{"formula": "In2Ga2P3As", "sg": "R3m, No. 160", "xc": "r2SCAN", "calculated min. direct gap [eV]": 0.887}
{"formula": "chalcopyrite CdSnAs2", "xc": "PET-MAD-S 1.6 (machine-learned potential)", "bulk elastic modulus [GPa]": 54}
{"formula": "PdPtB", "sg": "P2/m, No. 10", "case": "+0.75% biaxial strain in the (001) plane", "xc": "OFR2", "DOS within ~0.2 eV of E_F [states/eV per atom]": 0.275}
{"formula": "Cu3CS4", "sg": "I-42m, No. 121", "case": "-0.5% uniaxial strain along [001]", "xc": "PBEsol", "remark": "doubtful: the average over energy may be far from the value at the Fermi level itself, and can even change the other way", "DOS within ~0.2 eV of E_F [states/eV per atom]": 0.615}
{"formula": "LiClF", "sg": "I4/mmm, No. 139", "xc": "HSE06", "calculated VBM–CBM gap [eV]": 2.68}
{"formula": "Li6AsP", "sg": "P-6m2, No. 187", "xc": "r2SCAN", "V/N [Å³/atom]": 15.5}
{"formula": "BaCa2MgSi2O8", "sg": "P-3m1, No. 164", "xc": "HSE06", "calculated min. direct gap [eV]": 6.601}
{"formula": "W5Al2C3", "sg": "R-3m, No. 166", "xc": "r2SCAN", "V/N [Å³/atom]": 12.8}
{"formula": "Sr4Al5La", "sg": "P4/mmm", "xc": "MACE-MPA-0 (machine-learned potential)", "VRH shear modulus G [GPa]": 24.16, "Hill-averaged Young's modulus [GPa]": 57.75, "C11 [GPa]": 48.40, "C12 [GPa]": 23.54, "C13 [GPa]": 22.67, "C33 [GPa]": 49.70}
{"formula": "Y2O2Te", "sg": "I4/mmm, No. 139", "case": "+1% biaxial strain in the (110) plane", "xc": "HSE06", "calculated min. direct gap [eV]": 2.975, "directionally averaged hole effective mass (harmonic mean) [m_0]": 0.415}
{"formula": "TiNi2Al5", "sg": "I4/mmm, No. 139", "xc": "EAM (force field)", "remark": "doubtful: it relaxed to a cell whose proportions differ from the given one's by over 8%", "V/N [Å³/atom]": 15.6}
{"formula": "C5H4F2OS2", "sg": "C2/c, No. 15", "case": "+1.5% biaxial strain in the (100) plane, other dimensions held", "xc": "MS1", "calculated VBM–CBM gap [eV]": 3.85}
{"formula": "Ti6W5Al", "sg": "Immm, No. 71", "xc": "EAM (force field)", "V/N [Å³/atom]": 16.8}
{"formula": "Pt5PdS12", "sg": "C2/m, No. 12", "case": "+1.6% uniaxial strain along [100], other dimensions held", "xc": "CAM-B3LYP", "calculated min. direct gap [eV]": 3.767}
{"formula": "Pt6Cu2Zn", "sg": "Fmmm, No. 69", "xc": "optB88-vdW", "V/N [Å³/atom]": 14.7}
{"formula": "W3MoCu2Ga10", "sg": "P4/mmm", "xc": "PET-OMat-S (machine-learned potential)", "bulk elastic modulus [GPa]": 142}
{"formula": "Mg5VO6", "sg": "C2/m, No. 12", "xc": "HSE06", "remark": "doubtful: it includes the strain energy of another functional's geometry", "enthalpy of formation [eV atom⁻¹]": -2.79}
{"formula": "C12H12O4", "sg": "C2/m, No. 12", "case": "at 4.5 GPa", "xc": "optB88-vdW", "calculated VBM–CBM gap [eV]": 4.06}
{"formula": "Mn2CrSi", "sg": "I4/mmm, No. 139", "xc": "LDA", "remark": "doubtful", "enthalpy of formation [eV atom⁻¹]": -0.22}
{"formula": "Nb8Au", "sg": "I4/mmm", "case": "-1% biaxial strain in the (001) plane", "xc": "HSE06", "V/N [Å³/atom]": 17.6}
{"formula": "PbSi4C7", "sg": "Amm2, No. 38", "xc": "r2SCAN+rVV10", "V/N [Å³/atom]": 14.6}
{"formula": "SbGaCl6", "sg": "C2", "xc": "HSE06+D3", "calculated min. direct gap [eV]": 4.123, "median optical transition energy [eV]": 7.978}
{"formula": "K3CeAs2S8", "sg": "P2_1/c, No. 14", "xc": "HSEsol", "largest single-site spin moment (m_max) [Bohr magnetons]": 0.975}
{"formula": "NbMoCo6", "sg": "P4/mmm", "xc": "r2SCAN", "transverse acoustic velocity v_T in polycrystalline form [km s⁻¹]": 3.218, "Debye characteristic temperature from elastic data [K]": 470.1}
{"formula": "Fe14CoNi", "sg": "I4/mmm, No. 139", "case": "-1% biaxial strain in the (001) plane", "xc": "r2SCAN", "DOS within ~0.4 eV of E_F [states/eV per atom]": 0.504, "spin polarization around the Fermi energy [%]": -35.72, "largest single-site spin moment (m_max) [Bohr magnetons]": 2.696}
{"formula": "Pb2H3Br", "sg": "P-3m1", "xc": "WC", "DOS within ~0.2 eV of E_F [states/eV per atom]": 0.054}
{"formula": "SrTiNiAs2", "sg": "I-4m2, No. 119", "xc": "rMS-RPBEl", "remark": "doubtful: it includes the strain energy of another functional's geometry", "enthalpy of formation [eV atom⁻¹]": -0.88}
{"formula": "YIn2AlN4", "sg": "C2/m, No. 12", "xc": "PBEsol", "m_e* [m_0]": 0.14}
{"formula": "MnFe4Pd2Ni", "sg": "P4/mmm, No. 123", "case": "+1.2% uniaxial strain along [100]", "xc": "PBEsol+DMFT", "largest persistent d-electron local moment in the paramagnet [Bohr magnetons]": 3.411, "highest instantaneous on-site magnetic moment of the d electrons [Bohr magnetons]": 3.617}
{"formula": "Zr2VAl3", "sg": "R-3m, No. 166", "case": "spins alternating (10-10) planes", "xc": "LDA", "DOS within ~0.4 eV of E_F [states/eV per atom]": 0.899, "largest single-site spin moment (m_max) [Bohr magnetons]": 0.000}
{"formula": "TiZnAl", "sg": "P6_3/mmc, No. 194", "case": "+1% uniaxial strain along [1-100]", "xc": "MACE-MPA-0 (machine-learned potential)", "V/N [Å³/atom]": 15.4}
{"formula": "CsKZn2Sb2", "sg": "P-3m1, No. 164", "xc": "PET-OMat-S (machine-learned potential)", "VRH shear modulus G [GPa]": 17.09, "Hill-averaged Young's modulus [GPa]": 41.00, "C11 [GPa]": 70.15, "C12 [GPa]": 16.95, "C13 [GPa]": 4.37, "C33 [GPa]": 32.11}